DFT results

HSE06 on r2SCAN+rVV10 geometries predicts that wurtzite AlN doped with 16.7% Lu on the cation sites (fully relaxed, one Al40Lu8N48 SQS, uniform switching through the layered hexagonal (P6_3/mmc) structure) (remark: not checked against measurements) has a polarization reversal barrier of 204.8 meV per formula unit.

HSE06 on r2SCAN+rVV10 geometries predicts that the polar Pca2₁ phase of ZrO2 with 3.12 cat.% Ba and compensating vacancies on 1.56% of O sites ((111) thin film, in-plane biaxial strain -3%, one Zr31BaO63 quasirandom supercell, homogeneous ferroelectric switching along the Pbcm path in which O²⁻ penetrates the cation planes) (remark: not checked against measurements) has a polarization reversal barrier of 122.9 meV per formula unit.

DFT-r2SCAN predicts that the polar Pca2₁ phase of HfO2 with 3.12 cat.% Sr and compensating vacancies on 1.56% of O sites ((001)-oriented film at 0% epitaxial strain, biaxial, one Hf31SrO63 special quasirandom structure, uniform switching through the t-phase) (remark: not checked against measurements; the tetragonal structure is distorted) has a polarization reversal barrier of 74.0 meV per formula unit, an energy of the switched state relative to the initial state, with the dopant sites unchanged of 28.3 meV per formula unit and a half of the polarisation reversal 2P_s along the c-axis of 47.5 μC/cm2.

DFT (LDA) gives polar orthorhombic HfO2 doped with 6.25% Y (cation-site basis) with both compensating (1.56%) and uncompensated (3.12%) vacancies on the O sites (stress-free, single Hf30Y2O61 special quasirandom structure, collective polarization reversal through the nonpolar tetragonal intermediate) (remark: not checked against measurements; an electronic state is unsure) a polarization reversal barrier of 66.0 meV per formula unit, an energy of the switched state relative to the initial state, with the dopant sites unchanged of 25.4 meV per formula unit and a half of the polarisation reversal 2P_s along the c-axis of 52.7 μC/cm2.

HSE06 on r2SCAN+rVV10 geometries gives HfO2 (polar orthorhombic, No. 29) doped with Sc and Nb on 6.25% and 6.25% of the cation sites respectively (stress-free, single Hf28Sc2Nb2O64 special quasirandom structure, collective polarization reversal through the nonpolar tetragonal intermediate) (remark: not checked against measurements) a polarization reversal barrier of 70.1 meV per formula unit.

DFT-PBEsol gives wurtzite-structure AlN containing 16.7 at.% magnesium and 16.7 at.% silicon relative to total cations (zero pressure, single Al32Mg8Si8N48 SQS realization, lowest switching path found with all atoms free to move independently, 48 f.u.) (remark: not checked against measurements) a polarization reversal barrier of 80.6 meV per formula unit.

DFT-r2SCAN predicts that wurtzite-structure AlN containing 12.5 at.% magnesium and 12.5 at.% silicon relative to total cations (zero pressure, single Al36Mg6Si6N48 SQS realization, lowest switching path found with all atoms free to move independently, 48 f.u.) (remark: not checked against measurements) has a polarization reversal barrier of 75.1 meV per formula unit.

DFT-PBEsol gives wurtzite GaN with 2.08% Be on the cation sublattice and 2.08% O on the anion sublattice (fully relaxed, one Ga47BeN47O SQS, uniform switching through the layered hexagonal (P6_3/mmc) structure) (remark: not checked against measurements) a polarization reversal barrier of 455.2 meV per formula unit, an energy of the switched state relative to the initial state, with the dopant sites unchanged of 0.0 meV per formula unit and a half of the polarisation reversal 2P_s along the c-axis of 133.4 μC/cm2.

DFT-PBEsol predicts that o-Hf0.5Zr0.5O2 (Pca2₁, polar) ((111)-oriented film at -2% epitaxial strain, biaxial, one Hf16Zr16O64 special quasirandom structure, uniform switching through the t-phase) (remark: not checked against measurements) has a polarization reversal barrier of 50.7 meV per formula unit and a half of the polarisation reversal 2P_s along the c-axis of 58.5 μC/cm2.

HSE06 on r2SCAN+rVV10 geometries gives the polar Pca2₁ phase of HfO2 with 12.5 cat.% Yb and compensating vacancies on 3.12% of O sites (stress-free, single Hf28Yb4O62 special quasirandom structure, collective polarization reversal through the nonpolar tetragonal intermediate) (remark: not checked against measurements) a polarization reversal barrier of 37.0 meV per formula unit.

r2SCAN+rVV10 gives cerium-doped Hf0.5Zr0.5O2 in the polar Pca2_1 phase, Ce on 18.8% of cation sites (stress-free cell, one SQS of composition Hf13Zr13Ce6O64, uniform +P to -P reversal, polar ↔ spacer layers) (remark: not checked against measurements) a polarization reversal barrier of 26.2 meV per formula unit, an energy of the switched state relative to the initial state, with the dopant sites unchanged of 1.7 meV per formula unit and a half of the polarisation reversal 2P_s along the c-axis of 45.0 μC/cm2.

DFT (LDA) predicts that wurtzite Al0.75Sc0.25N doped with 8.33% Y on the cation sites (zero pressure, single Al32Sc12Y4N48 SQS realization, lowest switching path found with all atoms free to move independently, 48 f.u.) (remark: not checked against measurements) has a polarization reversal barrier of 62.0 meV per formula unit.

DFT-PBEsol predicts that polar orthorhombic (Pca21) HfO2 with In on 12.5% of the cation sites and Ta on 12.5% of the cation sites (stress-free, one quasi-random Hf24In4Ta4O64 cell, lowest unconstrained path found for polarization reversal in 32 formula units) (remark: not checked against measurements; the saddle is unconfirmed) has a polarization reversal barrier of 47.5 meV per formula unit.

HSE06 on r2SCAN+rVV10 geometries gives polar orthorhombic (Pca21) Hf0.5Zr0.5O2 with C on 3.12% of the cation sites (stress-free, one quasi-random Zr16Hf15CO64 cell, uniform polarization reversal with oxygen crossing the cation planes, through Pbcm) (remark: not checked against measurements) a polarization reversal barrier of 238.9 meV per formula unit.

r2SCAN+rVV10 predicts that the polar Pca2₁ phase of ZrO2 with 9.38 cat.% Ni and compensating vacancies on 4.69% of O sites (zero pressure, single Zr29Ni3O61 SQS realization, lowest switching path found with all atoms free to move independently, 32 f.u.) (remark: not checked against measurements; its saddle is one of uniform reversal) has a polarization reversal barrier of 15.4 meV per formula unit.

DFT (LDA) gives the polar Pca2₁ phase of ZrO2 with 12.5 cat.% In and compensating vacancies on 3.12% of O sites (stress-free cell, one SQS of composition Zr28In4O62, uniform +P to -P reversal, polar ↔ spacer layers) (remark: not checked against measurements) a polarization reversal barrier of 40.6 meV per formula unit, an energy of the switched state relative to the initial state, with the dopant sites unchanged of 28.9 meV per formula unit and a half of the polarisation reversal 2P_s along the c-axis of 45.7 μC/cm2.

DFT (LDA) predicts that wurtzite-structure AlN containing 16.7 at.% magnesium and 16.7 at.% hafnium relative to total cations (zero pressure, single Al32Mg8Hf8N48 SQS realization, lowest switching path found with all atoms free to move independently, 48 f.u.) (remark: not checked against measurements) has a polarization reversal barrier of 62.0 meV per formula unit.

HSE06 on r2SCAN+rVV10 geometries predicts that wurtzite ZnO doped with 8.33% Be on the cation sites (zero pressure, single Zn44Be4O48 SQS realization, lowest switching path found with all atoms free to move independently, 48 f.u.) (remark: not checked against measurements) has a polarization reversal barrier of 50.2 meV per formula unit.

DFT-r2SCAN predicts that polar orthorhombic (Pca21) Hf0.5Zr0.5O2 with Lu on 6.25% of the cation sites and compensating vacancies on 1.56% of the O sites (stress-free, one quasi-random Hf15Zr15Lu2O63 cell, uniform polarization reversal through the tetragonal structure) (remark: not checked against measurements) has a polarization reversal barrier of 46.6 meV per formula unit, an energy of the switched state relative to the initial state, with the dopant sites unchanged of 10.8 meV per formula unit and a half of the polarisation reversal 2P_s along the c-axis of 47.8 μC/cm2.

DFT-PBEsol predicts that wurtzite AlN doped with 4.17% Yb on the cation sites (zero pressure, single Al46Yb2N48 SQS realization, lowest switching path found with all atoms free to move independently, 48 f.u.) (remark: not checked against measurements) has a polarization reversal barrier of 83.6 meV per formula unit.

r2SCAN+rVV10 gives the polar Pca2₁ phase of Hf0.5Zr0.5O2 with 9.38 cat.% Ni and compensating vacancies on 4.69% of O sites (stress-free, single Zr15Hf14Ni3O61 special quasirandom structure, collective polarization reversal through the nonpolar tetragonal intermediate) (remark: not checked against measurements) a polarization reversal barrier of 34.1 meV per formula unit, an energy of the switched state relative to the initial state, with the dopant sites unchanged of 29.6 meV per formula unit and a half of the polarisation reversal 2P_s along the c-axis of 42.8 μC/cm2.

HSE06 on r2SCAN+rVV10 geometries gives the polar Pca2₁ phase of HfO2 with 6.25 cat.% In and compensating vacancies on 1.56% of O sites (stress-free cell, one SQS of composition Hf30In2O63, uniform +P to -P reversal, polar ↔ spacer layers) (remark: not checked against measurements; may be too low, as this method's own top may lie elsewhere; another path to the same state is lower) a polarization reversal barrier of 50.7 meV per formula unit.

r2SCAN+rVV10 predicts that Pca21-phase HfO2 in which Ce fills adjacent cation planes normal to b in turn, on 6.25% of the cation sites (homogeneous switching, Pca2_1 → Pbcm → Pca2_1 with O crossing the cation planes, stress-free Hf30Ce2O64 cell) (remark: not checked against measurements) has a polarization reversal barrier of 168.3 meV per formula unit, an energy of the switched state relative to the initial state, with the dopant sites unchanged of -0.1 meV per formula unit and a half of the polarisation reversal 2P_s along the c-axis of 68.9 μC/cm2.

DFT-PBEsol predicts that wurtzite GaN doped with 16.7% La on the cation sites (ε = +1% (biaxial), (0001) film, Ga40La8N48 SQS supercell, collective wurtzite-to-wurtzite inversion via the layered-hexagonal geometry) (remark: not checked against measurements) has a polarization reversal barrier of 396.9 meV per formula unit, an energy of the switched state relative to the initial state, with the dopant sites unchanged of 7.6 meV per formula unit and a half of the polarisation reversal 2P_s along the c-axis of 115.6 μC/cm2.

HSE06 on r2SCAN+rVV10 geometries gives the polar Pca2₁ phase of ZrO2 with 9.38 cat.% Pb and compensating vacancies on 4.69% of O sites (zero pressure, single Zr29Pb3O61 SQS realization, lowest switching path found with all atoms free to move independently, 32 f.u.) (remark: not checked against measurements) a polarization reversal barrier of 51.7 meV per formula unit.

DFT-PBEsol gives wurtzite GaN doped with 41.7% Sc on the cation sites (fully relaxed, one Ga28Sc20N48 SQS, uniform switching through the layered hexagonal (P6_3/mmc) structure) (remark: not checked against measurements) a polarization reversal barrier of 119.0 meV per formula unit and an energy of the switched state relative to the initial state, with the dopant sites unchanged of -1.3 meV per formula unit.

DFT-PBEsol gives polar orthorhombic (Pca21) ZrO2 with Y on 6.25% of the cation sites and compensating vacancies on 1.56% of the O sites ((001) film at +3% biaxial strain, one quasi-random Zr30Y2O63 cell, uniform polarization reversal with oxygen crossing the cation planes, through Pbcm) (remark: not checked against measurements) a polarization reversal barrier of 146.4 meV per formula unit, an energy of the switched state relative to the initial state, with the dopant sites unchanged of 3.4 meV per formula unit and a half of the polarisation reversal 2P_s along the c-axis of 71.6 μC/cm2.

HSE06 on r2SCAN+rVV10 geometries predicts that wurtzite AlN doped with 16.7% Gd on the cation sites ((0001) film, equibiaxial strain +2%, one SQS realization (Al40Gd8N48), lowest unconstrained path found for polarization switching in 48 f.u.) (remark: not checked against measurements) has a polarization reversal barrier of 56.6 meV per formula unit.

DFT-r2SCAN gives polar orthorhombic (Pca21) Hf0.5Zr0.5O2 with Al on 6.25% of the cation sites and compensating vacancies on 1.56% of the O sites ((111) film at -1% biaxial strain, one quasi-random Hf15Zr15Al2O63 cell, lowest unconstrained path found for polarization reversal in 32 formula units) (remark: not checked against measurements) a polarization reversal barrier of 18.3 meV per formula unit.

DFT-PBEsol gives wurtzite AlN doped with 25% Sc on the cation sites ((0001) film, equibiaxial strain -2%, one SQS realization (Al36Sc12N48), lowest unconstrained path found for polarization switching in 48 f.u.) (remark: not checked against measurements) a polarization reversal barrier of 83.4 meV per formula unit.

DFT (LDA) gives wurtzite Al0.83Sc0.17N doped with 4.17% Lu on the cation sites (fully relaxed, one Al38Sc8Lu2N48 SQS, uniform switching through the layered hexagonal (P6_3/mmc) structure) (remark: not checked against measurements) a polarization reversal barrier of 110.7 meV per formula unit, an energy of the switched state relative to the initial state, with the dopant sites unchanged of 1.0 meV per formula unit and a half of the polarisation reversal 2P_s along the c-axis of 121.1 μC/cm2.

DFT-PBEsol predicts that wurtzite Al0.75Sc0.25N with compensating vacancies on 4.17% of the cation sites and compensating vacancies on 4.17% of the N sites (stress-free, one quasi-random Al34Sc12N46 cell, lowest unconstrained path found for polarization reversal in 48 formula units) (remark: not checked against measurements) has a polarization reversal barrier of 50.8 meV per formula unit.